Computed values

We ran r²SCAN on Cu in place of an interfacial Sc atom in the Al3Sc(111)/Ru(0001) coincidence cell (most strongly compressed Sc site, area per solute 0.87 nm², surface cells matched 3:13, θ = 16.1°, ε(Ru) = 2.7% and 2.7%) (remark: not checked against measurements; an idealized interface, with no sites tried inside the Ru) and found that its solute segregation energy, referenced to a substitutional site in bulk Al3Sc (negative values favour segregation) is -0.94 eV. When Ag substituting for Al at the Σ5 (310)[001] symmetric tilt grain boundary in L12 Al3Sc (substituting for Al 0.4 Å from the boundary plane, one solute atom per 1.06 nm²) is calculated with r²SCAN (remark: not checked against measurements), the solute segregation energy, referenced to a substitutional site in bulk Al3Sc (negative values favour segregation) is -0.24 eV.